A Si_As center in monoclinic In₂Al₂P₃As (Pm) (1 in 4) was studied in DFT-PBEsol, where its substitution energy equals 1.64 eV.
Within r2SCAN+rVV10+SOC, Cl substituting for Te (site 3 of 4) in W3MoSe4Te4 (Pm) (1 in 8) (remark: doubtful: it includes the strain energy of another functional's geometry) is found to have a substitution energy of -0.86 eV.
Within DFT-PBE, a B_C center in rhombohedral HfZrC₂ (R-3m) (1 in 14) (remark: doubtful: it includes the strain energy of another functional's geometry) is found to have a substitution energy of 1.16 eV.
A Pb_Cr center in hexagonal WCr₂P₃ (P-6m2) (1 in 8) was studied in r2SCAN+rVV10, where its substitution energy equals 6.08 eV.
Within PET-OMAD-S (machine-learned potential), a Bi_Sn center in NaCl-type SnSb (1 in 16) is found to have a substitution energy of 0.16 eV.
A Br_Te center in rock salt LaTe (1 in 16) was studied in DFT-PBEsol, where its substitution energy equals 0.37 eV.
Within DFT-PBE, an Al_Be center in antifluorite Be₂B (Fm-3m) (1 in 32) is found to have a substitution energy of -0.03 eV.
A Nb_Ta center in hexagonal TaWSe₄ (P-6m2) (1 in 4) was studied in optB88-vdW, where its substitution energy equals -0.14 eV.
I substituting for Se in antifluorite Li2Se (Fm-3m) (1 in 16) was studied in BLYP (remark: doubtful: it includes the strain energy of another functional's geometry), where its substitution energy equals 2.98 eV.
Within vdW-DF2, Sb substituting for Se (site 2 of 3) in Hf2Se3Te (P3m1) (1 in 12) (remark: doubtful: it includes the strain energy of another functional's geometry) is found to have a substitution energy of 2.80 eV.
Within DFT-r2SCAN, a Cd_Al center (5-fold site) in rhombohedral Al₂O₃ (R3m) (1 in 14) (remark: doubtful) is found to have a substitution energy of 8.84 eV.
Within PBE+D3, an In_Si center (next to 3 C) in rhombohedral CSi₃ (R3m) (1 in 21) (remark: doubtful: it includes the strain energy of another functional's geometry) is found to have a substitution energy of -0.48 eV.
Within DFT (LDA), Ga substituting for Ge in GeSi3C3Sn (P3m1) (1 in 4) (remark: doubtful: it includes the strain energy of another functional's geometry) is found to have a substitution energy of -0.32 eV.
Within DFT-PBE, a Pb_Li center (site 1 of 2) in rhombohedral Li₂TaNbO₆ (R3) (1 in 8) (remark: doubtful: it includes the strain energy of another functional's geometry) is found to have a substitution energy of 4.12 eV.
Within DFT-PBEsol, a P_Si center (site 2 of 3) in monoclinic Ge₁₁Si₃ (Cm) (1 in 9) (remark: doubtful: it includes the strain energy of another functional's geometry) is found to have a substitution energy of 0.41 eV.
A Si_Al center in rhombohedral YInScAlO₆ (R3) (1 in 4) was studied in DFT-r2SCAN, where its substitution energy equals 2.99 eV.
Y substituting for Sc (site 4 of 4) in Sc7InN8 (C2/m) (1 in 21) was studied in DFT-PBE, where its substitution energy equals 0.73 eV.
A Ga_Sn center in rhombohedral Si₂GeSn (R3m) (1 in 7) was studied in DFT (LDA) (remark: doubtful: it includes the strain energy of another functional's geometry), where its substitution energy equals -0.12 eV.
A Bi_Ge center in trigonal GeSi₅ (P-3m1) (1 in 8) was studied in DFT-r2SCAN (remark: doubtful: it includes the strain energy of another functional's geometry), where its substitution energy equals 1.93 eV.
Within DFT-PBE, Cu substituting for Ni (site 1 of 2) in CoNi3Si8 (P4/mmm) (1 in 12) is found to have a substitution energy of 1.93 eV.
A Cd_Hg center in tetragonal HgZn₄Te₅ (I-4) (1 in 4) was studied in PET-MAD-S 1.6 (machine-learned potential), where its substitution energy equals -0.72 eV.
Within DFT-PBEsol, Ta substituting for W in WB4 (Immm) (under +1.5% of biaxial strain in the (001) plane, 1 in 6) is found to have a substitution energy of 0.06 eV.
Within DFT-r2SCAN, a Li_Mg center (3-fold site) in trigonal Mg₂AsI (P3m1) (under -0.75% of biaxial strain in the (0001) plane (on the ordered crystal's own axes), 1 in 18) is found to have a substitution energy of 1.13 eV.
Within DFT-PBEsol, N substituting for C in Si2CGe (P63mc) (1 in 8) (remark: doubtful) is found to have a substitution energy of -0.25 eV.